{"compound": "trigonal Pb2SnSe3", "space_group": "P-3m1", "method": "DFT (PBEsol)", "formation energy [eV per atom]": -0.57}
{"compound": "rhombohedral Mn3SeO6", "space_group": "R3", "method": "RPBE", "remark": "doubtful: it includes the strain energy of another functional's geometry", "formation energy [eV per atom]": -1.09}
{"compound": "hexagonal Co4AlGe", "space_group": "P-6m2", "method": "PW91", "remark": "doubtful: it includes the strain energy of another functional's geometry", "formation energy [eV per atom]": -0.12}
{"compound": "hexagonal AuNiSn2", "space_group": "P-6m2", "method": "PET-OMat-S (machine-learned potential)", "formation energy [eV per atom]": -0.21}
{"compound": "tetragonal Ta3Al5", "space_group": "P4/mmm", "method": "MS2", "remark": "doubtful: it includes the strain energy of another functional's geometry", "formation energy [eV per atom]": -0.22}
{"compound": "trigonal HfTa5C6", "space_group": "P-3m1", "method": "DFT (PBEsol)", "formation energy [eV per atom]": -0.75}
{"compound": "hexagonal MoReS4", "space_group": "P-6m2", "method": "PBE+D3(BJ)", "formation energy [eV per atom]": -0.69}
{"compound": "cubic ordered InAs0.75P0.25", "space_group": "P-43m", "method": "DFT (PBE)", "formation energy [eV per atom]": -0.24}